{"formula": "hfac (hexafluoroacetylacetonate) H-loss step Ir(hfac)(CO)2* → Ir(CF3C(O)CC(CF3)O)(CO)2* + H* on Ir(211) precovered with 7.7 NH per nm²", "case": "1.82 nm² cell, hfac: hexafluoroacetylacetonate", "xc": "optB88-vdW//rev-vdW-DF2", "remark": "the same calculation in rev-vdW-DF2 missed its lab check on clean surfaces' barriers; the barrier may be far too high, as the path may not begin at the reactant's lowest pose; it binds differently on the clean surface", "TS energy shift, covered minus clean surface, gas-referenced [eV]": 2.39}
{"formula": "the reaction SiH3Cl* → SiH3* + Cl* on Co/Si-terminated CoSi(100) precovered with 1.9 (Cp) per nm²", "case": "1.56 nm² cell", "xc": "r2SCAN+rVV10//rev-vdW-DF2", "remark": "the same calculation in rev-vdW-DF2 missed its lab check on clean surfaces' barriers; the barrier may be too high, as the path starts above the reactants' lowest state; the slab's lower magnetic state isn't used; the clean surface's value is doubtful; the clean surface's cell may differ in width", "TS energy shift, covered minus clean surface, gas-referenced [eV]": 0.06}
{"formula": "SiH2Cl2* → SiHCl2* + H* on O-precovered, Si-terminated Mo3Si(110) (17.0 O/nm²)", "case": "lateral cell area: 1.35 nm²", "xc": "rev-vdW-DF2", "remark": "this method missed its lab check on clean surfaces' barriers; the layer has a lower arrangement that the search missed; the barrier may be too high, as the path starts above the reactants' lowest state; the surface itself rearranges; counts from the reactant's rearranged layer; the top may be too high, as its layer is in a higher form than the reactant's; the search may have missed a lower arrangement of the layer; may include a further rebuilding of the surface; it binds differently on the clean surface", "TS energy shift, covered minus clean surface, gas-referenced [eV]": 7.23}
{"formula": "reaction Rh(cod)(Cp)* → Rh(Cp)* + cod* on Rh(111) precovered with 5.1 H per nm²", "case": "1.57 nm² cell, cod: 1,5-cyclooctadiene", "xc": "rev-vdW-DF2", "remark": "this method missed its lab check on clean surfaces' barriers; DFT didn't follow the whole path; the clean surface's value is doubtful", "TS energy shift, covered minus clean surface, gas-referenced [eV]": -0.02}
{"formula": "AlI3* → AlI2* + I* on Cl-precovered, Al-terminated Al3Ti(110) (10.0 Cl/nm²)", "case": "lateral cell area: 1.4 nm²", "xc": "RPBE//rev-vdW-DF2", "remark": "the layer has a lower arrangement that the search missed; the surface itself rearranges; may include a further rebuilding of the surface; it binds differently on the clean surface", "TS energy shift, covered minus clean surface, gas-referenced [eV]": 2.96}
{"formula": "reaction H2* → 2 H* on Si-terminated PtSi(011) (axes b < a < c) precovered with 15.8 Si per nm²", "case": "lateral cell area: 1.58 nm²", "xc": "RPBE//rev-vdW-DF2", "remark": "the search may have missed a lower arrangement of the layer; the clean surface was searched harder than the layer", "TS energy shift, covered minus clean surface, gas-referenced [eV]": 0.29}
{"formula": "reaction Mo(CH2CHCH2)Cp(CO)2* → Mo(cyclo[CCHCHCHCH])(CH2CHCH2)(CO)2* + H* on Mo(321) precovered with 10.8 H per nm²", "case": "lateral cell area: 1.67 nm²", "xc": "rev-vdW-DF2", "remark": "this method missed its lab check on clean surfaces' barriers; the barrier may be too high, as the path starts above the reactants' lowest state; the barrier may be too low, as DFT didn't follow the whole path; the clean surface was searched harder than the layer", "TS energy shift, covered minus clean surface, gas-referenced [eV]": 2.64}
{"formula": "reaction Ti(N(CH3)2)2Cl2* → Ti(N(CH3)2)2Cl* + Cl* on Al-terminated γ-TiAl(110) precovered with 7.3 Cl per nm²", "case": "lateral cell area: 1.37 nm²", "xc": "rev-vdW-DF2", "remark": "this method missed its lab check on clean surfaces' barriers; the layer has a lower arrangement that the search missed; the saddle has no imaginary mode on a rigid slab; the surface itself rearranges; counts from the reactant's rearranged layer; the top may be too high, as its layer is in a higher form than the reactant's; the search may have missed a lower arrangement of the layer; may include a further rebuilding of the surface; the layer is metastable; it binds differently on the clean surface", "TS energy shift, covered minus clean surface, gas-referenced [eV]": 1.45}
{"formula": "SiH2I2(ads) → SiH2I(ads) + I(ads) on Si-terminated NbSi2(10-12), CH3-precovered at 7.8 nm⁻²", "case": "lateral cell area: 1.53 nm²", "xc": "rev-vdW-DF2", "remark": "this method missed its lab check on clean surfaces' barriers; the saddle has no imaginary mode on a rigid slab; the surface itself rearranges; the layer rearranges into a higher form than its reference, and a lower one may exist; may include a further rebuilding of the surface; an earlier saddle may be higher; it binds differently on the clean surface", "TS energy shift, covered minus clean surface, gas-referenced [eV]": 2.02}
{"formula": "the reaction Ru(acac)3* → Ru(acac)2* + acac* on Al-terminated RuAl(100) precovered with 2.5 CH3 per nm²", "case": "1.61 nm² cell, acac: acetylacetonate", "xc": "rev-vdW-DF2", "remark": "this method missed its lab check on clean surfaces' barriers; the clean surface's value is doubtful; DFT didn't follow the whole path", "TS energy shift, covered minus clean surface, gas-referenced [eV]": -0.55}
{"formula": "reaction Ru(C6H6)(chd)* → Ru(C6H6)* + chd* on Ru(10-15) precovered with 5.9 CO per nm²", "case": "1.69 nm² cell, chd: 1,3-cyclohexadiene", "xc": "r2SCAN+rVV10//rev-vdW-DF2", "remark": "the same calculation in rev-vdW-DF2 missed its lab check on clean surfaces' barriers; the barrier may be too high, as the path starts above the reactants' lowest state; DFT didn't follow the whole path; it binds differently on the clean surface", "TS energy shift, covered minus clean surface, gas-referenced [eV]": 1.31}
{"formula": "the reaction SiH3CH3* → SiH2CH3* + H* on Si-terminated MnP-type RhSi(011) (axes b < a < c) precovered with 4.4 CH2CHCH2 per nm²", "case": "1.58 nm² cell", "xc": "RPBE//rev-vdW-DF2", "remark": "the barrier may be too high, as the path starts above the reactants' lowest state; the saddle is mainly another motion than the bond's breaking; it binds differently on the clean surface", "TS energy shift, covered minus clean surface, gas-referenced [eV]": 1.95}
{"formula": "the reaction Ni(dmap)2* → Ni(dmap)* + dmap* on Al/Ni-terminated NiAl(110) precovered with 7.3 CH3 per nm²", "case": "1.64 nm² cell, dmap: 1-dimethylamino-2-propoxide", "xc": "r2SCAN+rVV10//rev-vdW-DF2", "remark": "the same calculation in rev-vdW-DF2 missed its lab check on clean surfaces' barriers; the clean surface was searched harder than the layer; only an estimate, as no saddle converged; it binds differently on the clean surface; DFT didn't follow the whole path; the clean surface's value is doubtful", "TS energy shift, covered minus clean surface, gas-referenced [eV]": 2.30}
{"formula": "the reaction AlH(CH3)2* → Al(CH3)2* + H* on Al/Rh-terminated RhAl(110) precovered with 3.0 CH2CHCH2 per nm²", "case": "1.01 nm² cell", "xc": "rev-vdW-DF2", "remark": "this method missed its lab check on clean surfaces' barriers; the clean surface's value is doubtful", "TS energy shift, covered minus clean surface, gas-referenced [eV]": 0.15}
{"formula": "SiH3Cl* → SiH2Cl* + H* on W-precovered, Si-terminated tetragonal WSi2(112) (18.5 W/nm²)", "case": "lateral cell area: 1.24 nm²", "xc": "r2SCAN+rVV10//rev-vdW-DF2", "remark": "the same calculation in rev-vdW-DF2 missed its lab check on clean surfaces' barriers; the surface itself rearranges; the layer rearranges into a higher form than its reference, and a lower one may exist; the layer is metastable; only an estimate, as no saddle converged; a reactant or product has no intact minimum; the clean surface's value is doubtful; it binds differently on the clean surface", "TS energy shift, covered minus clean surface, gas-referenced [eV]": -2.86}
{"formula": "reaction Si2Cl6* → 2 SiCl3* on Si-terminated CoSi2(111) precovered with 3.6 CO per nm²", "case": "lateral cell area: 1.12 nm²", "xc": "rev-vdW-DF2", "remark": "this method missed its lab check on clean surfaces' barriers; only an estimate, as no saddle converged; the clean surface's value is doubtful", "TS energy shift, covered minus clean surface, gas-referenced [eV]": -0.70}
{"formula": "reaction Ru(CO)4* → Ru(CO)3* + CO* on Ru/Si-terminated CsCl-type RuSi(110) precovered with 4.1 I per nm²", "case": "lateral cell area: 0.97 nm²", "xc": "RPBE//rev-vdW-DF2", "remark": "the saddle has no imaginary mode on a rigid slab; the saddle is mainly another motion than the bond's breaking; the clean surface's value is doubtful", "TS energy shift, covered minus clean surface, gas-referenced [eV]": 1.72}
{"formula": "the reaction Co(CO)3(NO)* → Co(CO)2(NO)* + CO* on Al/Co-terminated CoAl(110) precovered with 3.3 C2H5 per nm²", "case": "0.91 nm² cell", "xc": "r2SCAN+rVV10//rev-vdW-DF2", "remark": "the same calculation in rev-vdW-DF2 missed its lab check on clean surfaces' barriers; the saddle has no imaginary mode on a rigid slab; the slab's lower magnetic state isn't used; the clean surface's value is doubtful; further bonds break past the saddle", "TS energy shift, covered minus clean surface, gas-referenced [eV]": -0.32}
{"formula": "reaction SiH3CH3* → CH3* + SiH3* on Ni-terminated δ-Ni2Si(100) (axes b < a < c) precovered with 5.7 CO per nm²", "case": "lateral cell area: 1.05 nm²", "xc": "r2SCAN+rVV10//rev-vdW-DF2", "remark": "the same calculation in rev-vdW-DF2 missed its lab check on clean surfaces' barriers; the layer rearranges into a higher form than its reference, and a lower one may exist; only an estimate, as no saddle converged; the clean surface's value is doubtful", "TS energy shift, covered minus clean surface, gas-referenced [eV]": 1.38}
{"formula": "the reaction Ti(CH3)Cl3* → Ti(CH3)Cl2* + Cl* on Si-terminated C54-TiSi2(111) precovered with 5.9 I per nm²", "case": "1.36 nm² cell", "xc": "r2SCAN+rVV10//rev-vdW-DF2", "remark": "the same calculation in rev-vdW-DF2 missed its lab check on clean surfaces' barriers; the layer has a lower arrangement that the search missed; it binds differently on the clean surface", "TS energy shift, covered minus clean surface, gas-referenced [eV]": 0.18}
{"formula": "SiH2Cl2* dissociating to SiHCl2* + H* on Ni/Si-terminated NiSi(111) at 1.9 Me-amd/nm²", "case": "1.54 nm² cell, Me-amd: N,N'-dimethylacetamidinate", "xc": "RPBE//rev-vdW-DF2", "remark": "the barrier may be too high, as the path starts above the reactants' lowest state; the layer rearranges into a higher form than its reference, and a lower one may exist; the search may have missed a lower arrangement of the layer; the saddle is mainly another motion than the bond's breaking; the clean surface's cell may differ in width", "TS energy shift, covered minus clean surface, gas-referenced [eV]": -0.28}
{"formula": "Ta(CH3)3Cl2* → Ta(CH2)(CH3)2Cl2* + H* on I-precovered, Si-terminated TaSi2(10-12) (6.5 I/nm²)", "case": "lateral cell area: 1.53 nm²", "xc": "optB88-vdW//rev-vdW-DF2", "remark": "the same calculation in rev-vdW-DF2 missed its lab check on clean surfaces' barriers; the surface itself rearranges; the layer rearranges into a higher form than its reference, and a lower one may exist; the search may have missed a lower arrangement of the layer; it binds differently on the clean surface", "TS energy shift, covered minus clean surface, gas-referenced [eV]": 2.38}
{"formula": "MoO2Br2* → MoO2Br* + Br* on Mo-precovered, Si-terminated tetragonal MoSi2(112) (19.4 Mo/nm²)", "case": "lateral cell area: 1.24 nm²", "xc": "rev-vdW-DF2", "remark": "this method missed its lab check on clean surfaces' barriers; the surface itself rearranges; the layer rearranges into a lower form than its reference; only an estimate, as no saddle converged; the clean surface's value is doubtful", "TS energy shift, covered minus clean surface, gas-referenced [eV]": -4.47}